First-principles data

formula & symmetry & case & functional & remark & theoretical bandgap [eV] & measured \\
\hline
zinc blende ZnS & - & - & r²SCAN & - & 2.87 & band gap 3.7 eV (sphalerite, 0 K) \\
WCo3PtNi3 & P-4m2 & +2% uniaxial strain along [110], other dimensions held & PBEsol & - & 0.00 & - \\
Zn2SO & Cm, no. 8 & +3% [001]/[100] shear strain & HSE06@PBE & - & 2.66 & ZnO0.5S0.5 (alloy): band gap 2.6 eV (film) \\
AgIn3 & Immm, no. 71 & - & r2SCAN+rVV10 & - & 0.00 & - \\
Mo4Se5S3 & Cm, no. 8 & +1% [010] uniaxial strain, lateral dimensions fixed & rev-vdW-DF2 & - & 0.82 & - \\
Al4Se3S & P3m1, no. 156 & - & PBE+D3(BJ) & - & 1.24 & - \\
In2GaYN4 & Pm & +2% uniaxial strain along [001], other dimensions held & PBEsol & - & 0.60 & - \\
BaSrHf2O6 & P4/mmm, no. 123 & - & HSE06@PBE & - & 5.45 & - \\
orthorhombic germanium monosulfide & - & - & HSE06 & - & 1.96 & band gap 1.65 eV (orthorhombic, direct) \\
ScGaO3 & C2/m, no. 12 & - & LAK & - & 4.83 & - \\
orthorhombic calcium hydride & - & (010) plane strained biaxially by -2.4% & HSE06@PBE & - & 4.06 & - \\
VPt3Se8 & P-3m1, no. 164 & +2% [1-100] uniaxial strain, lateral dimensions fixed & PBE+D3(BJ) & - & 0.00 & - \\
Li6S2HI & C2 & -1.5% biaxial strain in the (001) plane & PBEsol & - & 2.91 & - \\
HfPtS2Se2 & - & nanosheet & PBEsol & - & 0.58 & - \\
Mg3ZnO4 & Pm-3m & +0.5% uniaxial strain along [110] & PBE+U & - & 2.45 & - \\
orthorhombic calcium titanate & - & - & WC & - & 2.41 & band gap 3.6 eV (orthorhombic) \\
AlCu & R-3m, no. 166 & +1.5% [0001] uniaxial strain, lateral dimensions fixed & PBE & - & 0.00 & unstrained AlCu (C2/m): band gap 0 eV (metallic, no gap) \\
K6TaNbO16 & C2, no. 5 & (001) plane strained biaxially by -2% & PBE & - & 2.93 & - \\
Mg2AsCl & R3m, no. 160 & - & HSE06 & - & 0.68 & - \\
In3Cu5O4 & C2, no. 5 & (001) plane strained biaxially by +2%, remaining dimensions unchanged & r2SCANh & doubtful & 0.60 & - \\
NbTi5C2N2 & C2 & -2% biaxial strain in the (001) plane & r²SCAN & - & 0.00 & - \\
Fe7Pt8Ni & Cmmm, no. 65 & at 16 GPa & LDA (VWN) & - & 0.00 & - \\
FeCo2NiB4 & Pm, no. 6 & -1% axial strain in the [010] direction & PBE & - & 0.00 & - \\
Ge5Si9 & Cm, no. 8 & +3.6% [001]/[010] shear strain & PBE & doubtful: the k-points may have missed a band edge, or a crossing of bands & 0.39 & - \\